Compound & Case & Functional & Remark & Result \\
\hline
reaction Ti(CH3C(CH2)CH3)(N(CH3)2)2Cl* → Ti(N(CH3)2)2Cl* + CH3C(CH2)CH3* on Al-terminated γ-TiAl(110) & - & RPBE//rev-vdW-DF2 & this method puts whole depositions too far uphill & reaction energy E_rxn, non-interacting separate adsorbates -1.20 eV \\
freestanding 6-cation-layer (-201) slab cleaved from bulk C2/m β-Ga2O3 & Miller indices referred to a 12.2 × 3.0 × 5.8 Å cell, 2×1 surface cell, 2 HF adsorbed per 45 Å² cell on each surface & PBEsol on r²SCAN+rVV10 geometries & not checked against measurements & surface formation energy (mean of both faces, relative to the crystal and free HF at 0 K) -0.17 J m⁻²; energy relative to the bulk β (C2/m) phase and free HF at 0 K -39.5 meV per cation; average adsorption energy E_ads per HF molecule, referenced to the clean slab (negative if favourable) -1.517 eV \\
intermediate complex in the ligand exchange Nb(CH3)3Cl2 + AlH3 → NbH(CH3)3Cl + AlH2Cl in the gas phase & spin singlet, original and newly formed bonds coexisting & ωB97M-V//ωB97X-D3(BJ) & not checked against measurements & enthalpy relative to the separated reactants at 298 K -102.4 kJ mol⁻¹ \\
CH3CCHC(C)O adsorbed on Mo(321) & - & rev-vdW-DF2 & - & net Bader charge of the adsorbate -2.26 e; work function shift on adsorption at 1 adsorbate per 1.11 nm² -0.28 eV; highest harmonic vibrational frequency of the adsorbate 3002 cm^-1 \\
Cu2O(100) with a bridging OH density of 5.6 nm⁻², as a model of the native oxide on Cu & reaction Ru(tmm)(CO)3 → Ru(tmm)(CO)2* + CO (Ru(tmm)(CO)3 = tricarbonyl(trimethylenemethane)ruthenium) at a full inhibitor layer of acetic acid (bound by AcOH + OH* → C2H3O2* + H2O; 5.6 per nm²), less one molecule per cell,, 10 Pa gas pressure, 1.43 nm² cell & transition-state theory on rev-vdW-DF2//r²SCAN+rVV10 & not checked against measurements; with estimated vibrations & base-10 logarithm of the unimolecular rate constant from the adsorbed state in s⁻¹ at 250 °C -12.4 \\
HNMe2 adsorbed on α-cristobalite SiO2(101) with 4.9 single silanols per nm² & not dissociated, surface concentration 0.61E14 cm-2 & CCSD(T)-corrected RPA+rSE//r²SCAN+rVV10 & this method missed its lab check & Ead (negative values indicate attraction to the surface) -0.81 eV \\
adsorbate-free Rh(111) & N atom (bonded to O, and to 3 Rh of the surface) of intact adsorbed NO, at a coverage of 1.01/nm² & PBEsol ΔSCF on r²SCAN+rVV10 geometries & not checked against measurements & work-function-corrected N 1s binding energy shift vs. N with 3 bonded H neighbours in NH3 vapour (Φ of the adsorbate-free surface added) 0.31 eV \\
gas-phase reaction Si(NMe2)(OiPr)3 → Si(OiPr)3 + NMe2 & - & a collision-limit estimate on CCSD(T)//PBE0-D3(BJ) & not checked against measurements & log10(k∞,max/s⁻¹) at 200 °C -27.6; log10(k∞,max/s⁻¹) at 300 °C -19.2; log10(k∞,max/s⁻¹) at 400 °C -13.3 \\
O-site F in amorphous Ga-Zn mixed oxide ([Ga]:[Zn] = 1:2) & EF = EC, relative to ½F2 and ½O2, O site with Zn neighbors at 1.95, 1.97, 2.00 and 2.02 Å in the pristine host & HSE06 (relaxed in HSE06) & a learned potential made the glass; not checked against measurements; one site in one model & E_f (q = +1) -0.66 eV \\
gas-phase ligand-transfer reaction between WO2Cl2 and SiH3N(CH3)2 that yields WO2(N(CH3)2)Cl and SiH3Cl & - & PW6B95-D3(BJ)//ωB97X-D3(BJ) & not checked against measurements & molar reaction enthalpy ΔrH at T = 298 K -32.6 kJ mol⁻¹ \\
gaseous CoCl2(NH3)⁻ & triplet, in loosely held pieces, anion of: amminedichlorocobalt & ωB97X-D3(BJ) & - & vibrational zero-point energy 1.036 eV; minimum harmonic frequency ω_min 28 cm^-1; highest harmonic frequency 3594 cm^-1 \\
amorphous InGaZnO4 with a low mass density of 4.75 g cm⁻³ & O atom (bonded to 1 In, 1 Ga and 2 Zn; 3.98 Å from the defect) at interstitial H (charge -1; as a hydroxyl; nearest metals Ga at 2.4 Å, Zn at 2.6 Å, In at 2.6 Å, Ga at 3.0 Å and Ga at 3.1 Å) & HSE06 on r²SCAN geometries & such values missed their lab check; a learned potential made the glass; metals trap two of the electrons, and in HSE06 such forms are almost never as stable as charge +1; includes a lasting rearrangement of the glass; the sign means little, as η is near 1 & nuclear quadrupole coupling constant C_Q of ¹⁷O 1.83 MHz \\
O vacancy with added N near the amorphous SiO2/amorphous InGaZnO4 interface & 0.3 Å deep in a-SiO2, measured from interface 1 & DFT (r2SCAN) & one site in one model; a nearby site is lower; a lower state of another sort isn't counted; includes a wider rearrangement of the stack; not checked against measurements & energy change on passivation, atoms exchanged with N2 molecules, Fermi level at midgap of amorphous InGaZnO4 (negative if exothermic) 1.21 eV; reaction energy of passivation by NH3 with release of 3/2 H2, Fermi level at midgap of amorphous InGaZnO4 (negative = exothermic) 2.20 eV \\
gas-phase dissociation ZnEt(tBu)⁺ → Zn(tBu)⁺ + C2H5 & - & ωB97M-V//ωB97X-D3(BJ) & not checked against measurements & D(0 K) 1.69 eV \\
gas-phase DEA reaction RuI2(CO) + e⁻ → RuI(CO) + I⁻ & - & ωB97M-V//ωB97X-D3(BJ) & not checked against measurements; a ground state's spin is unsure & thermochemical onset at 0 K -0.64 eV \\
fully Si–OH terminated 4H-SiC(0001) (one OH per top Si) after F replaces 1.0 × 10¹⁴ OH per cm² & 0.98 nm^2 surface supercell & HSE06//r²SCAN+rVV10 & on the hexagonally stacked one of this polytype's two terraces; r2SCAN+rVV10 missed its lab check on level shifts; the starting surface has a lower form & ΔV_vac relative to the unmodified surface, referenced to the bulk-like potential in the slab interior 0.12 eV \\